First-principles data

When CH₃CH(CH₃)NCCH₃* → CH₃C(CH₃)NCCH₃* + H* on the Si-terminated CoSi₂(111) surface is calculated with harmonic transition-state theory on RPBE//rev-vdW-DF2, the log10 of the forward rate coefficient in s⁻¹ at 200 °C is -1.1, the log10 of the forward rate coefficient in s⁻¹ at 300 °C is 1.3, the log10 of the forward rate coefficient in s⁻¹ at 400 °C is 2.9 and the log10 of the backward rate constant in site⁻¹ s⁻¹ at 300 °C and unit coverages is 5.9.

When the reaction Ti(NH2)CpCl* → TiCp(NH)Cl* + H* on N/Ti-terminated TiN(100) is calculated with harmonic transition-state theory on optB88-vdW//rev-vdW-DF2 (remark: the same calculation in rev-vdW-DF2 missed its lab check on barriers), the log10 of the forward rate coefficient in s⁻¹ at 200 °C is 2.5, the log10 of the forward rate coefficient in s⁻¹ at 300 °C is 4.3, the log10 of the forward rate coefficient in s⁻¹ at 400 °C is 5.5 and the log10 of the backward rate constant in site⁻¹ s⁻¹ at 300 °C and unit coverages is 6.5.

When H transfer from adsorbed Mo(N(CH₃)₂)4 to the surface to form Mo(CH₃NCH₂)(N(CH₃)₂)3* + H* on Mo(110) already covered with 9.1 C atoms/nm² (1.75 nm² cell) is calculated with harmonic transition-state theory on rev-vdW-DF2 (remark: this method missed its lab check on clean surfaces' barriers; the surface itself rearranges; the layer rearranges into a lower form than its reference; it may split as it lands; the layer has a lower arrangement that the search missed; counts from the reactant's rearranged layer; may include a further rebuilding of the surface), the log10 of the forward rate coefficient in s⁻¹ at 200 °C is 5.3, the log10 of the forward rate coefficient in s⁻¹ at 300 °C is 6.6 and the log10 of the forward rate coefficient in s⁻¹ at 400 °C is 7.5.

When cyclo[C(CH₃)(O)CHCHCHCH]_ad → CH₃C(O)CHCHCHCH_ad on the (0001) surface of Ru is calculated with harmonic transition-state theory on r2SCAN+rVV10//rev-vdW-DF2 (remark: the same calculation in rev-vdW-DF2 missed its lab check on barriers), the log10 of the forward rate coefficient in s⁻¹ at 200 °C is 7.1, the log10 of the forward rate coefficient in s⁻¹ at 300 °C is 8.1, the log10 of the forward rate coefficient in s⁻¹ at 400 °C is 8.8 and the lg(k_rev/s⁻¹) at 300 °C is 0.7.

When the reaction cyclo[CH(O)CHCHCHCHCH]* + O* → cyclo[CCHCH(O)CHCHCH]* + OH* on Ir(111) is calculated with harmonic transition-state theory on r2SCAN+rVV10//rev-vdW-DF2 (remark: the same calculation in rev-vdW-DF2 missed its lab check on barriers), the log10 k_fwd (s⁻¹ per site, unit coverages) at 200 °C is -4.6, the log10 k_fwd (s⁻¹ per site, unit coverages) at 300 °C is -1.5, the log10 k_fwd (s⁻¹ per site, unit coverages) at 400 °C is 0.7 and the log10 of the backward rate constant in site⁻¹ s⁻¹ at 300 °C and unit coverages is 4.6.

We ran harmonic transition-state theory on rev-vdW-DF2 on the reaction Rh(acac)(cod)* + O* → Rh(cod)* + CH3C(O)2CHC(CH3)O* on Rh(111) (acac: acetylacetonate, cod: 1,5-cyclooctadiene) (remark: this method missed its lab check on barriers; the saddle is only one stage's, and another may be higher; DFT didn't follow the whole path) and found that its log10 k_fwd (s⁻¹ per site, unit coverages) at 200 °C is -0.6, its log10 k_fwd (s⁻¹ per site, unit coverages) at 300 °C is 1.8, its log10 k_fwd (s⁻¹ per site, unit coverages) at 400 °C is 3.5 and its log10 of the backward rate constant in site⁻¹ s⁻¹ at 300 °C and unit coverages is 8.3.

We ran harmonic transition-state theory on optB88-vdW//rev-vdW-DF2 on the reaction Al(N(CH3)2)3* → Al(N(CH3)2)2* + N(CH3)2* on Al-terminated Al3Ti(110) (remark: the same calculation in rev-vdW-DF2 missed its lab check on barriers; the saddle has no imaginary mode on a rigid slab; the barrier may be too low, as DFT didn't follow the whole path) and found that its log10 of the forward rate coefficient in s⁻¹ at 200 °C is 5.8, its log10 of the forward rate coefficient in s⁻¹ at 300 °C is 7.1, its log10 of the forward rate coefficient in s⁻¹ at 400 °C is 8.0, its log10 of the backward rate constant in site⁻¹ s⁻¹ at 300 °C and unit coverages is 3.4 and its log10 of the reactive sticking coefficient at 300 °C is 0.0.

We ran harmonic transition-state theory on optB88-vdW//rev-vdW-DF2 on AlHI₂* → AlI₂* + H* on the Al-terminated θ-CuAl₂(001) surface (remark: the same calculation in rev-vdW-DF2 missed its lab check on barriers) and found that its log10 of the forward rate coefficient in s⁻¹ at 200 °C is 8.2, its log10 of the forward rate coefficient in s⁻¹ at 300 °C is 9.1, its log10 of the forward rate coefficient in s⁻¹ at 400 °C is 9.7, its log10 of the backward rate constant in site⁻¹ s⁻¹ at 300 °C and unit coverages is 8.4 and its log10 of the reactive sticking coefficient at 300 °C is 0.0.